DFT results

r2SCAN+rVV10 predicts that Ge₂S₄F in Cmcm has a formation energy of -0.59 eV per atom.
DFT (r2SCAN) predicts that TiCo₂Zn in Fm3̄m has a formation energy of -0.29 eV per atom.
r2SCAN+rVV10 gives AgTiS₂ in R3̄m a formation energy of -1.06 eV per atom.
DFT (r2SCAN) gives full-Heusler ScCo₂Si a formation energy of -0.53 eV per atom.
DFT (r2SCAN) predicts that TiNbMn₄Sb₂ in P4/mmm has a formation energy of -0.14 eV per atom.
r2SCAN+U+rVV10 gives CaCu₃O₄ in Cmmm a formation energy of -1.38 eV per atom.
DFT (r2SCAN) predicts that NaNi₄O₈ in C2/m has a formation energy of -1.11 eV per atom.
DFT (r2SCAN) predicts that WTcSi in Pnma has a formation energy of -0.14 eV per atom.
DFT (r2SCAN) gives La2SiO4 in P1 a formation energy of -3.31 eV per atom.
DFT (r2SCAN) predicts that GeSe₃ in P4₃ has a formation energy of -0.23 eV per atom.
DFT (r2SCAN) gives Tb3Cr3Te4 in P4mm a formation energy of -0.80 eV per atom.
DFT (r2SCAN) gives VWCu₂ in P4/nmm a formation energy of -0.01 eV per atom.
DFT (r2SCAN) gives BaSr₂MoSe₆ in Pca2₁ a formation energy of -1.61 eV per atom.
r2SCAN+rVV10 gives LaBiZnO₄ in C2/c a formation energy of -2.23 eV per atom.
r2SCAN+rVV10 predicts that GeTeSe in P2/m has a formation energy of -0.06 eV per atom.
DFT (r2SCAN) predicts that Mo₃B in P2/m has a formation energy of -0.24 eV per atom.
r2SCAN+rVV10 gives Y₂IrSe₅ in Pbam a formation energy of -1.42 eV per atom.
r2SCAN+rVV10 gives Mn₃Si in I4/mmm a formation energy of -0.32 eV per atom. In the lab, Mn3Si (Fm-3m) shows a formation enthalpy of -114 kJ/mol, or -0.295 eV/atom (298 K).
r2SCAN+rVV10 predicts that Tl₃In₂O₅(OH)₅ in Pmn2₁ has a formation energy of -1.21 eV per atom.
DFT (r2SCAN) gives HfTc3O8 in Cm a formation energy of -2.10 eV per atom.
DFT (r2SCAN) gives Ba₄Be₄Si₁₉ in I4̄3m a formation energy of -0.19 eV per atom.
DFT (PBEsol) predicts that SmMoRuSi₂ in I4̄m2 has a formation energy of -0.60 eV per atom.
r2SCAN+rVV10 gives NH₄CrCl₃ in Cc a formation energy of -0.96 eV per atom.
r2SCAN+U gives V₂MoO₄ in P4₁22 a formation energy of -2.17 eV per atom.
r2SCAN+rVV10 gives KV₂Te₂ in I4/mmm a formation energy of -0.61 eV per atom.
r2SCAN+U+rVV10 predicts that Bi₂NiO₅ in I4/mmm has a formation energy of -0.91 eV per atom.
DFT (r2SCAN) predicts that EuNi₃N₃ in P4/nmm has a formation energy of -0.15 eV per atom.
r2SCAN+U gives InTiO₃ in P3̄1m a formation energy of -2.61 eV per atom.
DFT (r2SCAN) gives Sc₆Ge in C2/m a formation energy of -0.28 eV per atom.
DFT (r2SCAN) predicts that Zn3Ti2N4 in Pmc21 has a formation energy of -0.87 eV per atom.
hybrid DFT (HSE06) gives Al₂VO₄ in C2 a formation energy of -2.94 eV per atom.
r2SCAN+U gives MoSbO₄ in Pna2₁ a formation energy of -1.78 eV per atom.